Computed values

At the RPA@r2SCAN level, Ti4Si2CN (#164) (remark: doubtful: it includes the strain energy of another functional's geometry) shows a ΔHf of -1.0 eV/atom.
According to HSE06 hybrid DFT, NaKS (#129) has a ΔHf of -0.9 eV/atom.